r²SCAN on r²SCAN+rVV10 geometries predicts that intact adsorbed GaMe3 on α-Al₂O₃ (0001) (hydroxylated, bridging OH: 15.3 nm⁻²) (coverage 0.73 per nm²) has an adsorbate-induced VL shift vs. the surface before adsorption of 0.52 eV.
r²SCAN on r²SCAN+rVV10 geometries gives reacted AlMe2Cl (split into CH3AlCl (on O) and CH3 (on Si)) on amorphous SiO2 with 4.1 F per nm² (coverage 0.69 per nm²) (remark: one small patch, and a learned potential made the glass; the surface is metastable, as it has a lower form; other products may be lower) an adsorbate-induced VL shift vs. the surface before adsorption of -0.26 eV.
r²SCAN on r²SCAN+rVV10 geometries gives intact adsorbed EtSH on pristine monoclinic HfO₂(001) (coverage 0.95 per nm²) (remark: the surface is metastable, as it has a lower form; at best metastable, as a reacted form is lower) an adsorbate-induced VL shift vs. the surface before adsorption of -0.71 eV.
r²SCAN on r²SCAN+rVV10 geometries gives the adsorbed product of the step N-H* + SiH2I2 → N-SiH2I* + HI on β-Si₃N₄(0001) (6.0 NH₂/nm², 6.0 NH/nm²) (coverage 0.67 per nm²) (remark: the product may have lower forms) an adsorbate-induced VL shift vs. the surface before adsorption of 0.56 eV.
r²SCAN on r²SCAN+rVV10 geometries predicts that intact adsorbed Al(NMe2)3 on bare Si(100), with buckled dimers (p(2×2)) (coverage 0.85 per nm²) has an adsorbate-induced VL shift vs. the surface before adsorption of -1.33 eV.